[r²SCAN] γ-Ge3N4 (Fd-3m), at 300 K: force from third-order IFCs as % of that from second-order IFCs at classical thermal displacements = 11, 4ph percentage of the scattering rate of heat-carrying modes = 2, wave-like tunneling share of κ_L in percent = 2
[r2SCAN+rVV10] tetragonal AgInSe4Sn (#82), T = 600 K: force from third-order IFCs as % of that from second-order IFCs at classical thermal displacements = 29, 4ph percentage of the scattering rate of heat-carrying modes = 30, wave-like tunneling share of κ_L in percent = 10
[r²SCAN] triclinic O12Sc4Ti3 (#1), T = 300 K: force from third-order IFCs as % of that from second-order IFCs at classical thermal displacements = 13, 4ph percentage of the scattering rate of heat-carrying modes = 12, wave-like tunneling share of κ_L in percent = 40
[r²SCAN] Mg31ZnO32 (Pm-3m), at 300 K: force from third-order IFCs as % of that from second-order IFCs at classical thermal displacements = 12, 4ph percentage of the scattering rate of heat-carrying modes = 5
[r²SCAN] tetragonal Bi2INdO4 (#123), T = 600 K: force from third-order IFCs as % of that from second-order IFCs at classical thermal displacements = 23, 4ph percentage of the scattering rate of heat-carrying modes = 22, wave-like tunneling share of κ_L in percent = 12
[r2SCAN+U] trigonal AgAuF6Ni (#163), T = 300 K: force from third-order IFCs as % of that from second-order IFCs at classical thermal displacements = 24, 4ph percentage of the scattering rate of heat-carrying modes = 11, wave-like tunneling share of κ_L in percent = 19
[r²SCAN] Zn3Ti2O7 (Cmc21), at 300 K: force from third-order IFCs as % of that from second-order IFCs at classical thermal displacements = 16, 4ph percentage of the scattering rate of heat-carrying modes = 11, wave-like tunneling share of κ_L in percent = 33
[r²SCAN] tetragonal BeO2Zn (#122), T = 600 K: force from third-order IFCs as % of that from second-order IFCs at classical thermal displacements = 22, 4ph percentage of the scattering rate of heat-carrying modes = 9, wave-like tunneling share of κ_L in percent = 5